When PtGeSb2Te5 in No. 156 is calculated with LDA, the calculated band-gap energy is 0.00 eV.
When Sr4Mn3P5 in No. 38 is calculated with PBE, the E_form is -0.57 eV per atom.
When Ta2O5 in Pmm2 (-0.8% biaxial strain in the (001) plane) is calculated with LDA, the longest Ta–neighbour distance in the first coordination sphere is 2.259 Å and the lattice strain Δd/d_0 of the (001) planes is 0.507 %.
When NbW2CN2 in No. 156 (8 GPa) is calculated with PET-OMat-S (machine-learned potential), the atomic volume is 12.4 A^3/atom.
We ran LDA on D022 TiAl3 in I4/mmm (at 1.5 GPa) and found that its density of electronic states g(E) within roughly 0.2 eV on either side of the Fermi level is 0.421 states/eV per atom and its average v_F is 4.667 10⁵ m/s.
When Ta2Mo4CN5 in No. 156 (+2% (0001) biaxial strain) is calculated with PBE, the length of lattice vector a is 2.955 Å, the lattice constant c is 17.10 Å, the D_calc is 10.63 g/cm³, the nearest-neighbor distance averaged over all atoms is 2.207 Å, the smallest first-neighbour distance of tantalum is 2.222 Å and the longest Ta–neighbour distance in the first coordination sphere is 2.253 Å.
We ran HSE06@PBE on a sheet of GeSb2S2Te2 (remark: doubtful: the step to a band edge, which was taken from another method's bands, may not hold here) and found that its calculated band-gap energy is 0.42 eV.
We ran PET-OMAD-S (machine-learned potential) on ordered InP0.5Sb0.5 in No. 115 and found that its G_H is 22.97 GPa, its Young's modulus E in the Hill approximation is 59.95 GPa, its C11 is 90.05 GPa, its C12 is 23.18 GPa, its C13 is 40.53 GPa and its C33 is 72.13 GPa.
We ran LAK on Sr3HfTi2O9 in No. 123 (remark: doubtful: it includes the strain energy of another functional's geometry) and found that its E_form is -3.58 eV per atom.
When cubic RbPbI3 in No. 221 is calculated with RPBE, the atomic volume is 55.6 A^3/atom.
When GaAlN2 in P3m1 (on the lattice of InAlN2) is calculated with LAK, the calculated E_g^dir is 2.251 eV.
We ran PET-MAD-S 1.6+D3(BJ) (machine-learned potential) on SnSi6C7 in No. 160 (+2.4% strain applied along the [0001] axis) and found that its strain energy is 9.083 meV per atom and its uniaxial stress σ (positive in tension) is 10.88 GPa.